Simulation summary

| Compound | Case | Functional | Remark | net Rh growth per cycle at 200 °C [atoms/nm²] |
|---|---|---|---|---|
| thermal ALD of Rh on Rh(111) from Rh(C2H4)2(acac), then AlH3(N(CH3)3) | doses: 10 Pa for 2 s then 100 Pa for 10 s, with 5 s purges, acac: acetylacetonate | a mean-field microkinetic model on r2SCAN+rVV10//rev-vdW-DF2 (worse than guessing on published processes) | this model missed its lab check; the model has no sink for the precursor's carbon, so any that stays limits growth; the slab's lower magnetic state isn't used; the cycles deposit an excess of the co-reactant's metal, with solid RhAl favoured; the co-reactant alone keeps depositing its own metal | 0.00 |